Calculated properties

interstitial H near the interface of HfO2/SiO2 on Si(110), 1.8 Å into the amorphous SiO2 from interface 1, the upper (110) face of Si against SiO2, bonded to 1 O at charge +1, bonded to 1 Hf + 1 Si at charge -1
functional: HSE06 hybrid DFT
remark: one site in one model; shallow levels aren't counted; its depth differs with its charge
stable charge state q for E_F = E_V (Si): 1 e
q(E_F = E_C), Si: -1 e

B on the Si site near the interface of Si4O5N2 on Si(001), z = 1.1 Å into Si, with z = 0 at interface 1
functional: TASK
remark: one site in one model; shallow levels aren't counted
stable charge state q for E_F = E_V (Si): 1 e
q(E_F = E_C), Si: -1 e

B on Si's site near the interface of SiO2 on Si(001) (model 2), 0.6 Å into the amorphous SiO2 from interface 1
functional: r2SCAN meta-GGA
remark: one site in one model; shallow levels aren't counted
stable charge state q for E_F = E_V (Si): 1 e
q(E_F = E_C), Si: -1 e

N vacancy with added H and F near the interface of Si3N4 on Si(001), z = 0.1 Å into Si, with z = 0 at interface 1
functional: r2SCAN meta-GGA
remark: one site in one model; shallow levels aren't counted
stable charge state q for E_F = E_V (Si): 1 e
q(E_F = E_C), Si: 0.00 e